Simulation summary

Within DFT-HSE06, arsenic substituting for selenium (As(Se)) in Pd2SeS3 [P21] (1 out of 4) is found to have a density of states within about 0.4 eV of the Fermi level of 0.124 states/eV per atom.

A neutral vacancy on the nickel sublattice (V(Ni)) in SrNi2Si2N [I4/mmm] (supercell size: 30 atoms) was studied in r2SCAN+rVV10, where its density of states within about 0.4 eV of the Fermi level equals 0.317 states/eV per atom.

Within DFT-HSE06, rhenium substituting for gold (Re(Au)) in NbAu2 [P6/mmm] (5.56% Re doping) is found to have a density of states within about 0.4 eV of the Fermi level of 0.354 states/eV per atom.

Within DFT-PBEsol, titanium substituting for tantalum (Ti(Ta)) in TaWCo9Cu [R3m] (1 out of 4) is found to have a density of states within about 0.4 eV of the Fermi level of 1.083 states/eV per atom, a spin polarisation near the Fermi level of -44.32 %, a net spin moment of the cell of 33.59 μB and a largest spin moment on one atom of 1.351 μB.

Within optB86b-vdW, tantalum substituting for titanium (Ta(Ti)) (6-fold site) in Ti2W2AlC3 [P63mc] (25% Ta doping) is found to have a density of states within about 0.4 eV of the Fermi level of 0.349 states/eV per atom.

Y6Se2S3 [C2/m] was studied in DFT-HSE06, where its density of states within about 0.4 eV of the Fermi level equals 0.487 states/eV per atom.

parkerite-type Ni3Bi2Se2 was studied in DFT-HSE06, where its density of states within about 0.4 eV of the Fermi level equals 0.235 states/eV per atom.

Within DFT (LDA), SrPtIn [P213] is found to have a density of states within about 0.4 eV of the Fermi level of 0.494 states/eV per atom.

Within HSE03, bismuth substituting for silicon (Bi(Si)) in IrPtSi [F-43m] (1 out of 8) is found to have a density of states within about 0.4 eV of the Fermi level of 0.268 states/eV per atom.

Within DFT-r2SCAN, Ca2IrO4 [Cmmm] is found to have a density of states within about 0.4 eV of the Fermi level of 0.404 states/eV per atom.

Hf5Ga3 [P63/mcm] was studied in DFT (LDA), where its density of states within about 0.4 eV of the Fermi level equals 0.774 states/eV per atom.

Within DFT-r2SCAN, Sc3MgO [Pm-3m] is found to have a density of states within about 0.4 eV of the Fermi level of 0.607 states/eV per atom, a shear modulus (Hill average) of 67.82 GPa, a Young's modulus (Hill average) of 162.7 GPa, an elastic constant C11 of 161.0 GPa, an elastic constant C12 of 54.91 GPa and an elastic constant C44 of 79.92 GPa.

Within DFT-r2SCAN, HfZr5Au2N2 [I4/mmm] is found to have a density of states within about 0.4 eV of the Fermi level of 0.607 states/eV per atom, a shear modulus (Hill average) of 83.71 GPa, a Young's modulus (Hill average) of 216.1 GPa, a Poisson's ratio (Hill average) of 0.290, a longitudinal speed of sound in a polycrystal of 5.312 km/s and a transverse speed of sound in a polycrystal of 2.886 km/s.

Within MGGAC, Pb2AsI [R3m] is found to have a density of states within about 0.4 eV of the Fermi level of 0.061 states/eV per atom.

Gallium substituting for indium (Ga(In)) in CaInB2O6 [R-3] (1 out of 4) was studied in r2SCAN+SOC, where its density of states within about 0.4 eV of the Fermi level equals 0.463 states/eV per atom.

Within DFT-r2SCAN, lithium substituting for palladium (Li(Pd)) in MgRh2PdB [P2/m] (1 out of 6) is found to have a density of states within about 0.4 eV of the Fermi level of 0.669 states/eV per atom.

Within DFT-r2SCAN, nickel substituting for iron (Ni(Fe)) in ScFeAl5 [P4/mmm] (1 out of 4) is found to have a density of states within about 0.4 eV of the Fermi level of 0.364 states/eV per atom.

Within DFT (LDA), molybdenum substituting for palladium (Mo(Pd)) in L12 PdCu3 [Pm-3m] (25% Mo doping) is found to have a density of states within about 0.4 eV of the Fermi level of 0.630 states/eV per atom.

Within DFT-HSE06, NiSn2 [Pnma] is found to have a density of states within about 0.4 eV of the Fermi level of 0.396 states/eV per atom.

Within DFT-r2SCAN, a neutral vacancy on the antimony sublattice (V(Sb)) in LaYSbO2 [I4mm] (supercell size: 25 atoms) (remark: doubtful: the cell's symmetry or starting geometry may have kept it from a lower structure) is found to have a density of states within about 0.4 eV of the Fermi level of 0.214 states/eV per atom.

Within DFT-PBEsol, a neutral La vacancy (14-fold site) in La5Al2Sn [I4/mcm] (32-atom cell) is found to have a density of states within about 0.4 eV of the Fermi level of 1.168 states/eV per atom.

Within DFT-HSE06, tellurium substituting for selenium (Te(Se)) (4-fold site) in Co4GaSe8 [I-4m2] (1 out of 16) is found to have a density of states within about 0.4 eV of the Fermi level of 0.298 states/eV per atom.

Within DFT-r2SCAN, germanium substituting for gallium (Ge(Ga)) in BaZn3Ga4 [P4/mmm] (1 out of 16) is found to have a density of states within about 0.4 eV of the Fermi level of 0.335 states/eV per atom.

Within N12, Ga substituting for Al (next to 2 Al) in Y3CuAl3 [P-1] (1 in 12) is found to have a density of states within about 0.4 eV of the Fermi level of 0.853 states/eV per atom.